Relaxed structures from a DFT study of interstitial H near the interface of SiO2 on GaN(1-100)

They can include metastable forms and reference structures, such as a clean host or a free molecule. Learned potentials proposed many of the starting structures, and made any amorphous part.

A periodic cell (Ga80H5N80O70Si35, charge -1), relaxed in r2SCAN:
270
Lattice="12.7344 0 0 0 10.3688 0 -0.7418 0.9081 25.2844" pbc="T T T"
Ga 11.15 2.8 0.385
Ga 1.226 2.849 0.478
N 10.848 4.79 0.454
N 4.572 4.829 0.622
Ga 1.393 8.017 0.626
N 10.856 9.872 0.647
N 1.473 9.991 0.595
N 7.703 4.613 0.697
N 1.412 4.809 0.705
Ga 10.922 7.93 0.676
Ga 7.735 8.018 0.729
Ga 4.556 2.855 0.775
Ga 4.546 8.065 0.829
Ga 7.774 2.684 0.918
N 4.624 10.014 0.856
N 7.708 9.983 0.93
Ga 12.528 0.213 1.506
Ga 12.474 5.429 1.483
N 12.529 2.119 1.638
N 2.927 2.261 1.64
Ga 9.324 5.362 1.561
Ga 2.976 5.471 1.612
N 12.541 7.379 1.609
Ga 2.966 0.324 1.684
Ga 9.374 0.261 1.716
N 9.459 2.188 1.679
Ga 6.162 5.41 1.652
N 9.33 7.316 1.653
N 2.927 7.415 1.694
N 6.151 7.359 1.706
Ga 6.154 0.281 1.844
N 6.118 2.217 1.808
Ga 12.513 2.803 3.414
N 9.339 4.775 3.436
N 12.499 4.776 3.366
Ga 12.528 8 3.441
N 12.529 9.951 3.398
Ga 2.949 2.849 3.457
Ga 9.386 2.816 3.474
N 2.974 4.808 3.454
N 6.149 4.802 3.502
Ga 2.938 8.033 3.507
Ga 6.154 8.001 3.531
Ga 9.348 7.983 3.473
N 9.356 9.939 3.526
N 2.961 9.989 3.5
Ga 6.149 2.85 3.585
N 6.149 9.951 3.621
Ga 1.349 5.42 4.339
Ga 10.94 5.412 4.348
Ga 7.775 0.235 4.447
Ga 10.964 0.227 4.381
Ga 1.351 0.252 4.372
N 1.362 2.204 4.398
N 4.531 2.206 4.446
N 7.778 2.192 4.439
N 10.956 2.179 4.425
Ga 4.544 5.441 4.404
Ga 7.766 5.421 4.392
N 1.357 7.373 4.428
N 4.535 7.389 4.439
N 7.76 7.369 4.434
N 10.95 7.363 4.405
Ga 4.534 0.255 4.45
Ga 1.363 2.835 6.218
Ga 10.935 2.829 6.234
N 1.361 4.791 6.205
N 7.757 4.787 6.243
N 10.933 4.785 6.213
Ga 10.952 8.008 6.237
N 1.366 9.972 6.225
N 10.948 9.961 6.235
Ga 4.548 2.842 6.257
Ga 7.766 2.832 6.256
N 4.557 4.796 6.251
Ga 1.368 8.017 6.253
Ga 4.542 8.021 6.269
Ga 7.755 8.013 6.26
N 4.542 9.971 6.279
N 7.758 9.964 6.282
Ga 2.948 5.433 7.14
Ga 12.514 5.425 7.148
N 2.951 2.196 7.155
N 6.16 2.198 7.164
N 9.351 2.193 7.191
N 12.517 2.192 7.165
Ga 6.161 5.428 7.153
Ga 9.353 5.421 7.154
N -0.202 7.377 7.216
N 2.95 7.385 7.214
N 6.144 7.38 7.179
N 9.361 7.373 7.168
Ga -0.209 10.606 7.159
Ga 2.945 10.611 7.162
Ga 6.148 10.611 7.157
Ga 9.361 10.607 7.158
Ga -0.228 2.835 8.982
Ga 2.958 2.838 8.968
Ga 6.162 2.841 8.987
Ga 9.338 2.835 9.021
N -0.225 4.792 9.001
N 2.95 4.795 8.982
N 6.166 4.794 9.002
N 9.349 4.785 9.006
Ga 6.139 8.018 9.008
Ga 9.367 8.017 8.99
N -0.209 9.965 9.001
N 2.952 9.971 9
N 6.141 9.968 8.99
N 9.35 9.973 8.999
Ga -0.184 8.017 9.059
Ga 2.952 8.026 9.061
N 1.366 2.178 9.867
N 4.564 2.186 9.872
N 10.929 2.2 9.949
Ga 4.554 5.441 9.879
Ga 7.764 5.407 9.938
Ga 1.365 5.454 9.912
N 7.761 7.36 9.87
Ga 1.375 10.582 9.939
Ga 4.547 10.595 9.91
Ga 7.734 10.625 9.877
Ga 10.942 10.61 9.913
N 7.736 2.212 9.959
Ga 10.926 5.413 9.953
N 4.546 7.391 9.991
N 10.949 7.367 9.96
N 1.397 7.399 10.091
Ga 1.373 2.87 11.64
Ga 7.769 8.035 11.65
Ga 4.549 2.846 11.666
N 1.355 4.833 11.727
N 4.557 4.804 11.687
N 4.527 9.96 11.736
N 7.717 9.981 11.681
N 10.944 9.954 11.734
Ga 7.709 2.835 11.816
Ga 10.936 2.849 11.781
N 7.782 4.777 11.806
N 10.902 4.796 11.812
Ga 10.953 8.005 11.777
N 1.381 9.933 11.769
Ga 4.57 8.025 11.85
Ga 1.406 8.012 12.018
N 2.946 2.228 12.526
N -0.168 2.146 12.62
N 6.247 7.335 12.621
Ga 9.321 10.584 12.599
N 6.086 2.142 12.731
N 9.333 2.149 12.652
Ga 2.978 5.413 12.659
Ga 6.143 5.379 12.658
N 9.317 7.422 12.66
Ga -0.207 10.545 12.7
Ga 6.13 10.547 12.671
Ga 2.956 10.615 12.725
Ga -0.219 5.367 12.758
Ga 9.338 5.44 12.816
N -0.248 7.321 12.918
N 3.097 7.367 13.12
H 9.361 2.424 13.636
Si 2.889 2.863 14.167
O 5.987 4.412 14.193
O 2.878 4.45 14.164
O 6.091 9.54 14.2
O 9.16 9.778 14.199
H 2.881 10.286 14.203
Si 0.03 2.758 14.251
Si 5.753 2.839 14.335
O -0.198 4.34 14.265
Si 6.369 7.967 14.265
Si 9.215 8.182 14.265
O -0.229 9.615 14.281
Si 12.148 8.074 14.522
O 9.464 5.037 14.596
O 1.503 2.299 14.79
O 4.268 2.356 14.83
Si 3.629 7.476 14.898
O 7.827 7.602 14.903
O 5.21 7.079 14.962
O 10.602 7.756 14.955
O 11.644 1.917 15.061
O 6.667 2.153 15.443
O 3.679 8.916 15.69
O 0.163 7.377 15.765
O 2.852 6.442 15.864
Si 9.36 4.714 16.169
O 7.895 4.145 16.518
Si 11.366 2.292 16.605
O 10.377 3.536 16.605
Si 7.274 2.705 16.831
O 8.268 1.491 17.135
O 0.037 2.724 17.261
O 9.624 5.877 17.256
Si 3.895 9.171 17.295
O 10.784 1.035 17.434
Si 0.097 7.593 17.384
Si 2.786 6.417 17.497
O 0.404 9.173 17.566
O 2.797 10.306 17.662
O 1.242 6.592 17.949
O 3.628 7.717 17.975
O 5.288 9.633 18.007
O 6.31 2.943 18.086
Si 9.36 1.082 18.212
O 3.422 5.101 18.181
O 11.479 7.305 18.199
Si 1.436 9.996 18.486
Si 10.12 6.544 18.639
Si 0.427 2.513 18.815
O 9.008 10.026 18.799
O 0.809 0.973 19.071
O 1.64 3.474 19.124
O 8.93 7.514 19.134
O 9.4 2.237 19.347
O 4.147 2.787 19.36
Si 3.109 4.013 19.355
Si 5.733 2.55 19.534
Si 5.619 9.837 19.614
O 11.935 2.945 19.747
O 1.821 9.006 19.676
Si 8.546 8.9 19.847
O 6.035 1.008 19.86
O 10.438 5.614 19.948
O 6.93 8.97 20.053
Si 10.595 2.39 20.442
O 4.295 9.536 20.521
O 6.368 3.415 20.751
O 3.158 4.63 20.835
O 3.31 7.183 20.823
Si 2.904 8.727 20.824
O 10.91 0.896 20.94
O 8.163 5.312 21.147
O 5.484 5.823 21.234
O 9.422 9.097 21.207
Si 9.767 5.089 21.346
O 10.105 3.505 21.493
Si 3.882 5.876 21.528
Si 6.691 4.782 21.558
O 12.05 8.947 21.774
Si 10.722 9.898 21.793
O 2.049 9.024 22.147
O 10.329 5.795 22.718
Si 0.576 9.217 22.803
O 3.456 5.834 23.095
O 0.352 10.81 23.107
O 6.708 4.672 23.177
O 10.539 10.422 23.295
O 8.188 10.939 23.835
O 2.689 11.099 23.837
O 8.254 6.622 23.93
O 5.439 11.012 23.904
Si 9.862 6.504 24.123
O 5.616 6.811 24.107
O 0.533 8.37 24.174
Si 9.713 0.984 24.287
Si 1.17 1.199 24.253
O 9.948 2.551 24.311
O 1.024 2.769 24.317
Si 6.894 5.861 24.259
Si 4.028 6.633 24.375
O 10.408 7.978 24.355
Si 4.045 1.251 24.51
O 4.068 2.847 24.525
O 3.478 8.116 24.538
H 7.01 8.698 24.512
Si 6.863 1.13 24.559
O 6.937 2.705 24.644
H 11.809 4.199 24.708
H 0.672 6.094 25.037

A periodic cell (Ga80H5N80O70Si35, charge +1), relaxed in r2SCAN:
270
Lattice="12.7344 0 0 0 10.3688 0 -0.7418 0.9081 25.2844" pbc="T T T"
N 10.905 4.706 0.381
Ga 10.926 2.692 0.567
N 4.578 4.845 0.627
Ga 1.408 8.051 0.599
N 1.472 10.038 0.593
Ga 1.423 2.796 0.69
N 7.716 4.614 0.684
N 1.408 4.748 0.669
Ga 7.73 8.023 0.699
N 10.862 9.869 0.658
Ga 4.602 2.885 0.797
Ga 4.552 8.065 0.806
N 4.63 10.016 0.816
Ga 7.737 2.697 0.928
Ga 10.923 7.956 0.853
N 7.708 9.991 0.89
Ga 12.547 0.242 1.51
Ga 12.512 5.404 1.496
N 12.52 2.191 1.567
Ga 9.324 5.343 1.561
Ga 2.98 5.481 1.603
N 12.567 7.359 1.603
Ga 9.342 0.221 1.731
Ga 3 0.283 1.694
N 2.994 2.232 1.681
N 9.422 2.162 1.703
Ga 6.168 5.427 1.657
N 9.325 7.293 1.655
N 2.918 7.424 1.671
N 6.163 7.372 1.682
Ga 6.153 0.268 1.833
N 6.125 2.207 1.821
Ga 12.517 2.815 3.422
N 2.977 4.807 3.433
N 9.354 4.765 3.416
N 12.509 4.778 3.351
N 12.536 9.965 3.373
Ga 9.382 2.814 3.519
Ga 2.977 2.852 3.507
N 6.158 4.799 3.489
Ga 2.948 8.025 3.508
Ga 6.159 7.999 3.53
Ga 9.341 7.969 3.508
Ga 12.55 8.004 3.459
N 9.356 9.926 3.522
N 2.973 9.98 3.496
Ga 6.157 2.849 3.604
N 6.155 9.947 3.602
Ga 1.364 0.247 4.38
Ga 10.969 0.218 4.389
N 1.364 2.202 4.375
N 7.784 2.183 4.438
N 10.968 2.173 4.406
Ga 1.363 5.422 4.351
Ga 4.553 5.439 4.407
Ga 7.768 5.414 4.399
Ga 10.95 5.413 4.356
N 1.368 7.373 4.42
N 4.544 7.384 4.422
N 7.757 7.359 4.429
N 10.962 7.364 4.391
Ga 4.547 0.245 4.462
Ga 7.771 0.226 4.46
N 4.546 2.199 4.452
Ga 1.367 2.829 6.223
Ga 10.945 2.823 6.242
N 1.367 4.785 6.192
N 4.562 4.791 6.236
N 7.766 4.778 6.23
N 10.941 4.779 6.197
Ga 10.96 8.003 6.248
N 1.372 9.968 6.212
N 10.955 9.956 6.222
Ga 4.558 2.837 6.276
Ga 7.772 2.825 6.272
Ga 1.377 8.014 6.264
Ga 4.549 8.014 6.273
Ga 7.757 8.005 6.274
N 4.55 9.963 6.271
N 7.763 9.956 6.275
N 2.955 2.19 7.143
Ga 2.956 5.427 7.144
N -0.211 2.185 7.153
N 6.168 2.19 7.16
N 9.361 2.186 7.179
Ga 6.167 5.421 7.156
Ga 9.36 5.415 7.158
Ga 12.522 5.42 7.153
N -0.195 7.372 7.205
N 2.958 7.379 7.203
N 6.149 7.372 7.17
N 9.368 7.366 7.157
Ga -0.202 10.6 7.163
Ga 2.953 10.605 7.168
Ga 6.153 10.603 7.168
Ga 9.367 10.599 7.163
Ga -0.221 2.829 8.985
Ga 2.962 2.831 8.97
Ga 6.168 2.834 8.995
Ga 9.346 2.828 9.024
N -0.218 4.785 8.989
N 2.955 4.788 8.97
N 6.171 4.787 8.99
N 9.356 4.777 8.994
Ga 6.143 8.011 9.014
Ga 9.373 8.01 8.994
N -0.203 9.959 8.99
N 2.958 9.964 8.991
N 6.147 9.96 8.985
N 9.356 9.965 8.989
Ga -0.176 8.011 9.064
Ga 2.958 8.02 9.065
N 1.372 2.171 9.859
N 4.567 2.179 9.862
N 7.744 2.205 9.949
N 10.936 2.194 9.94
Ga 1.372 5.449 9.912
Ga 4.559 5.435 9.879
Ga 7.77 5.401 9.935
N 7.766 7.353 9.86
N 10.955 7.36 9.95
Ga 1.381 10.575 9.941
Ga 4.552 10.588 9.913
Ga 7.74 10.618 9.878
Ga 10.948 10.603 9.913
Ga 10.933 5.406 9.951
N 4.551 7.385 9.984
N 1.403 7.393 10.081
Ga 1.378 2.865 11.639
Ga 7.773 8.03 11.648
Ga 4.551 2.841 11.663
N 1.362 4.827 11.72
N 4.56 4.799 11.679
N 10.949 9.948 11.725
N 4.531 9.954 11.73
N 7.723 9.974 11.675
Ga 7.714 2.829 11.813
Ga 10.942 2.843 11.78
N 7.785 4.771 11.791
N 10.909 4.79 11.799
Ga 10.959 8 11.774
N 1.386 9.928 11.761
Ga 4.574 8.02 11.853
Ga 1.414 8.009 12.022
N 2.951 2.223 12.521
N -0.162 2.143 12.613
N 9.338 2.143 12.643
N 6.251 7.33 12.614
N 9.322 7.416 12.649
Ga 9.327 10.579 12.598
N 6.09 2.137 12.716
Ga 2.984 5.41 12.66
Ga 6.147 5.375 12.651
Ga -0.202 10.543 12.695
Ga 6.135 10.542 12.669
Ga 2.961 10.612 12.724
Ga -0.214 5.365 12.752
Ga 9.341 5.436 12.798
N -0.242 7.318 12.908
N 3.1 7.366 13.116
H 9.364 2.421 13.627
Si 0.038 2.758 14.244
Si 2.896 2.86 14.166
O 2.885 4.448 14.163
O 5.989 4.409 14.182
O 6.098 9.536 14.194
O 9.168 9.768 14.195
H 2.881 10.276 14.199
Si 5.757 2.836 14.32
O -0.192 4.34 14.257
Si 6.375 7.962 14.262
Si 9.221 8.172 14.258
O -0.232 9.615 14.272
Si 12.151 8.073 14.512
O 9.454 5.015 14.569
O 1.508 2.296 14.786
O 4.277 2.349 14.822
Si 3.632 7.482 14.898
O 7.833 7.592 14.895
O 10.608 7.741 14.943
O 5.211 7.08 14.957
O 11.649 1.927 15.058
O 6.687 2.153 15.416
O 3.682 8.923 15.693
O 0.176 7.387 15.755
O 2.853 6.453 15.867
Si 9.35 4.718 16.143
O 7.89 4.156 16.521
Si 11.369 2.316 16.595
O 10.369 3.55 16.605
Si 7.263 2.715 16.81
O 8.249 1.499 17.14
O 9.62 5.904 17.207
O 0.032 2.758 17.264
Si 3.896 9.185 17.294
O 10.79 1.062 17.432
Si 0.104 7.612 17.369
Si 2.782 6.436 17.497
O 0.414 9.19 17.561
O 2.805 10.327 17.672
O 6.274 2.95 18.048
O 1.238 6.61 17.953
O 3.62 7.737 17.989
O 5.291 9.652 18.005
Si 9.363 1.107 18.191
O 3.418 5.121 18.186
O 11.473 7.342 18.176
Si 1.437 10.019 18.481
Si 10.113 6.577 18.578
Si 0.422 2.532 18.811
O 9.047 10.05 18.803
O 0.788 0.988 19.07
O 1.633 3.486 19.142
O 8.915 7.528 19.099
O 9.394 2.252 19.343
O 4.142 2.815 19.39
Si 3.099 4.037 19.354
Si 5.729 2.578 19.51
Si 5.626 9.873 19.601
O 1.813 9.044 19.693
O 11.932 2.961 19.762
Si 8.543 8.914 19.807
O 6.044 1.042 19.86
O 10.428 5.644 19.898
O 6.94 9.006 20.05
Si 10.572 2.454 20.43
O 4.311 9.569 20.524
O 6.392 3.467 20.707
O 3.134 4.673 20.832
Si 2.91 8.792 20.828
O 3.271 7.241 20.906
O 10.856 1.004 21.073
O 8.148 5.405 21.151
O 5.465 5.87 21.227
O 9.447 9.094 21.175
Si 9.744 5.138 21.276
O 10.061 3.565 21.479
Si 6.676 4.83 21.519
Si 3.863 5.906 21.526
O 12.072 9.015 21.736
Si 10.722 9.93 21.731
O 2.072 9.169 22.16
O 10.356 5.831 22.67
Si 0.59 9.32 22.773
O 6.698 4.697 23.148
O 3.473 5.812 23.109
O 0.292 10.9 23.117
O 10.495 10.223 23.337
O 2.631 0.907 23.837
H 10.454 8.665 23.768
O 8.233 11.026 23.811
O 8.263 6.621 23.934
O 5.444 11.085 23.879
Si 9.842 6.383 24.093
O 5.624 6.845 24.13
O 0.466 8.455 24.137
Si 6.879 5.863 24.242
Si 9.766 0.969 24.288
Si 1.1 1.308 24.256
O 10.172 2.521 24.338
O 0.793 2.87 24.363
Si 4.029 6.638 24.367
O 10.4 7.92 24.421
Si 6.88 1.177 24.53
Si 4.04 1.31 24.491
O 4.099 2.905 24.538
O 3.456 8.116 24.522
H 7.089 8.723 24.479
O 7.013 2.749 24.64
H 0.698 5.99 24.986

A periodic cell (Ga80H5N80O70Si35, charge -1), relaxed in r2SCAN:
270
Lattice="12.7344 0 0 0 10.3688 0 -0.7418 0.9081 25.2844" pbc="T T T"
N 10.912 4.681 0.367
Ga 10.92 2.701 0.579
N 4.595 4.846 0.615
Ga 1.403 8.057 0.624
N 10.853 9.89 0.631
N 1.481 10.029 0.556
Ga 1.419 2.789 0.681
N 7.734 4.633 0.669
N 1.411 4.743 0.657
Ga 7.728 8.035 0.685
Ga 4.606 2.886 0.794
Ga 10.924 7.966 0.754
Ga 4.556 8.066 0.8
N 4.632 10.021 0.798
Ga 7.741 2.713 0.918
N 7.704 10.003 0.876
Ga 12.539 0.238 1.5
Ga 12.503 5.396 1.497
N 12.524 2.183 1.557
Ga 9.351 5.351 1.559
Ga 2.984 5.472 1.6
N 9.337 7.306 1.601
N 12.556 7.365 1.569
Ga 9.342 0.222 1.727
Ga 3.001 0.284 1.687
N 2.996 2.232 1.669
N 9.412 2.162 1.701
Ga 6.182 5.431 1.662
N 2.923 7.42 1.651
N 6.164 7.376 1.669
Ga 6.154 0.275 1.83
N 6.128 2.215 1.812
N 12.514 4.771 3.348
Ga 12.519 2.809 3.419
N 2.982 4.803 3.426
N 9.355 4.765 3.412
Ga 12.541 7.999 3.441
N 12.537 9.959 3.359
Ga 2.975 2.848 3.503
Ga 9.378 2.813 3.519
N 6.162 4.797 3.485
Ga 2.948 8.02 3.503
Ga 6.161 7.999 3.523
Ga 9.348 7.967 3.477
N 9.354 9.922 3.513
N 2.973 9.974 3.483
Ga 6.158 2.848 3.603
N 6.154 9.947 3.593
Ga 1.364 5.415 4.35
Ga 1.361 0.24 4.373
Ga 10.969 0.213 4.381
N 1.367 2.194 4.372
N 4.546 2.194 4.448
N 7.781 2.178 4.438
N 10.967 2.168 4.402
Ga 4.555 5.435 4.405
Ga 7.773 5.413 4.398
Ga 10.952 5.407 4.353
N 1.365 7.368 4.407
N 4.546 7.381 4.414
N 7.764 7.358 4.413
N 10.959 7.359 4.378
Ga 4.546 0.241 4.457
Ga 7.772 0.222 4.457
Ga 1.367 2.824 6.219
Ga 10.943 2.818 6.237
N 1.369 4.778 6.195
N 4.562 4.785 6.238
N 7.763 4.775 6.233
N 10.939 4.773 6.2
Ga 10.957 7.997 6.237
N 10.952 9.95 6.219
N 1.372 9.961 6.21
Ga 4.557 2.832 6.272
Ga 7.769 2.822 6.271
Ga 1.375 8.006 6.256
Ga 4.548 8.008 6.268
Ga 7.758 7.999 6.262
N 4.549 9.958 6.27
N 7.759 9.95 6.274
N 2.955 2.183 7.145
Ga 2.954 5.422 7.144
Ga 12.521 5.414 7.15
N 6.165 2.184 7.165
N 9.358 2.18 7.183
N 12.522 2.178 7.154
Ga 6.165 5.417 7.156
Ga 9.358 5.409 7.156
N -0.198 7.366 7.202
N 2.957 7.374 7.204
N 6.15 7.367 7.17
N 9.366 7.361 7.157
Ga -0.205 10.593 7.157
Ga 2.95 10.598 7.164
Ga 6.152 10.597 7.166
Ga 9.364 10.594 7.159
Ga -0.226 2.824 8.98
Ga 2.96 2.826 8.967
Ga 6.165 2.83 8.995
Ga 9.341 2.823 9.022
N -0.222 4.78 8.996
N 2.954 4.783 8.979
N 6.168 4.782 8.999
N 9.351 4.773 9.002
Ga 6.14 8.005 9.011
Ga 9.368 8.005 8.989
N -0.207 9.953 8.993
N 2.956 9.958 8.996
N 6.143 9.955 8.991
N 9.35 9.96 8.994
Ga -0.18 8.005 9.056
Ga 2.955 8.013 9.062
N 1.368 2.165 9.863
N 4.564 2.174 9.871
N 10.931 2.188 9.946
Ga 1.368 5.446 9.911
Ga 4.555 5.432 9.881
Ga 7.765 5.396 9.937
Ga 10.929 5.402 9.949
N 7.763 7.349 9.871
Ga 1.377 10.57 9.937
Ga 4.548 10.583 9.913
Ga 7.736 10.614 9.879
Ga 10.944 10.598 9.909
N 7.739 2.2 9.961
N 4.549 7.382 9.995
N 10.951 7.356 9.955
N 1.4 7.389 10.088
Ga 1.371 2.863 11.633
Ga 4.546 2.84 11.663
N 1.355 4.825 11.727
N 4.556 4.798 11.692
Ga 7.768 8.026 11.652
N 10.944 9.945 11.732
N 4.528 9.953 11.741
N 7.717 9.971 11.686
Ga 7.708 2.827 11.816
Ga 10.934 2.841 11.775
N 7.78 4.77 11.807
N 10.902 4.788 11.81
Ga 10.953 7.997 11.77
N 1.382 9.927 11.769
Ga 4.568 8.017 11.857
Ga 1.411 8.003 12.014
N 2.942 2.224 12.53
N -0.17 2.139 12.62
N 6.248 7.329 12.636
Ga 9.322 10.577 12.597
N 6.081 2.136 12.735
N 9.332 2.141 12.652
Ga 2.977 5.415 12.661
Ga 6.142 5.372 12.658
N 9.319 7.414 12.665
Ga -0.208 10.537 12.693
Ga 6.129 10.541 12.674
Ga 2.955 10.61 12.725
Ga -0.22 5.362 12.752
Ga 9.338 5.432 12.803
N -0.249 7.316 12.919
N 3.107 7.365 13.149
H 9.362 2.421 13.635
Si 0.028 2.758 14.242
Si 2.881 2.865 14.166
O 5.982 4.411 14.203
O 2.868 4.452 14.17
O 6.097 9.54 14.212
O 9.174 9.772 14.204
H 2.882 10.288 14.205
Si 5.739 2.838 14.328
O -0.206 4.338 14.268
Si 6.377 7.967 14.274
Si 9.222 8.175 14.265
O -0.237 9.615 14.284
Si 12.147 8.071 14.511
O 9.45 5.005 14.586
O 1.496 2.301 14.797
O 4.257 2.36 14.837
Si 3.637 7.477 14.908
O 7.835 7.602 14.916
O 5.22 7.095 14.998
O 10.607 7.743 14.964
O 11.641 1.923 15.063
O 6.647 2.146 15.441
O 3.665 8.916 15.72
O 0.177 7.386 15.759
O 2.866 6.444 15.888
Si 9.349 4.701 16.154
O 7.894 4.127 16.538
Si 11.366 2.298 16.6
O 10.377 3.542 16.63
Si 7.263 2.687 16.818
O 8.252 1.461 17.107
O 9.601 5.89 17.223
O 0.032 2.724 17.275
Si 3.881 9.174 17.314
O 10.785 1.034 17.429
Si 0.098 7.598 17.369
Si 2.779 6.425 17.511
O 0.408 9.173 17.584
O 2.793 10.315 17.707
O 1.231 6.595 17.96
O 3.606 7.729 18.018
O 5.271 9.643 18.035
O 6.311 2.913 18.091
Si 9.352 1.081 18.178
O 3.411 5.11 18.206
O 11.467 7.324 18.173
Si 1.424 10 18.51
Si 10.109 6.561 18.587
Si 0.415 2.51 18.824
O 9.007 10.042 18.818
O 0.776 0.968 19.099
O 1.638 3.455 19.149
O 8.924 7.522 19.119
O 9.379 2.258 19.297
O 4.155 2.806 19.394
Si 3.099 4.016 19.367
Si 5.74 2.554 19.544
Si 5.604 9.848 19.633
O 1.796 9.028 19.727
O 11.923 2.952 19.763
Si 8.525 8.901 19.831
O 6.024 1.014 19.903
O 10.441 5.618 19.893
O 6.915 8.97 20.058
Si 10.552 2.418 20.401
O 4.287 9.545 20.558
O 6.395 3.435 20.748
O 3.128 4.643 20.847
O 3.276 7.203 20.89
Si 2.892 8.75 20.856
O 10.827 0.94 20.96
O 8.152 5.386 21.087
O 5.466 5.832 21.223
O 9.389 9.088 21.21
Si 9.742 5.101 21.264
O 10.034 3.519 21.453
Si 6.698 4.819 21.526
Si 3.868 5.876 21.537
O 12.026 9.016 21.709
Si 10.666 9.928 21.765
O 2.031 9.067 22.193
O 10.346 5.77 22.654
Si 0.536 9.324 22.735
O 6.792 4.737 23.146
O 3.478 5.805 23.112
O 0.329 10.905 23.065
O 10.526 10.368 23.309
O 2.646 0.897 23.799
O 8.219 11.054 23.791
O 8.314 6.702 23.949
O 5.439 11.094 23.854
Si 9.888 6.374 24.085
O 5.639 6.843 24.085
H 11.573 8.06 24.135
O 0.28 8.454 24.111
Si 1.117 1.304 24.234
Si 6.932 5.913 24.245
Si 9.751 1.021 24.275
O 10.124 2.579 24.327
O 0.804 2.865 24.34
O 10.564 7.875 24.32
Si 4.05 6.636 24.369
Si 6.869 1.19 24.523
Si 4.041 1.315 24.48
O 4.077 2.911 24.52
O 3.46 8.111 24.503
H 7.024 8.758 24.457
O 6.966 2.764 24.626
H 0.707 5.974 24.971
